rVV10 gives ZnBiI (#63) a volume of 37 Å³/atom. PBEsol gives MnCo2Pd (#99) (P = 6 GPa) (remark: without LO-TO splitting) a highest Γ-point phonon frequency of 282 1/cm. HSE06 gives Ir5Pt (#65) (ε_biax = +2% in the (001) plane, all other strains zero) a computed band gap Eg of 0.0 eV. PBEsol gives Ti2NbMoN2 (#44) (at the lattice parameters of Ti2VMoN2) an electron-phonon coupling constant λ of 0.594 and an electronic mean free path at T = 300 K of 2.644 nm. PET-OMat-S (machine-learned potential) predicts that La2AgCu3 (Pmm2) has a bulk elastic modulus of 62 GPa. PBEsol gives WZn2Ag (#123) a volume of 15 Å³/atom. PET-OMAD-S (machine-learned potential) predicts that ordered In0.5Ga0.25Al0.25Sb (#8) has a ΔEf of -0.1 eV per atom. MACE-MPA-0 (machine-learned potential) gives Ca2NiAuIn4 (#38) a volume of 23 Å³/atom. r2SCAN predicts that Ba4CaSe5 (R-3m) has a static dielectric constant ε0 of 12. r2SCAN predicts that CaAg4P2 (#65) (ε_biax = +1.6% in the (001) plane, all other strains zero) (remark: without LO-TO splitting) has a highest Γ-point phonon frequency of 369 1/cm. LDA gives K2NaRhF6 (Fm-3m) an electron effective mass m* of 1.72 m0. PBEsol predicts that Ba5TeSe4 (Immm) has a lowest zone-center optical phonon frequency (negative if imaginary) of 44.38 1/cm, an orientationally averaged electronic relative permittivity εr,∞ of 5.679 and an orientationally averaged refractive index in the long-wavelength limit of 2.383.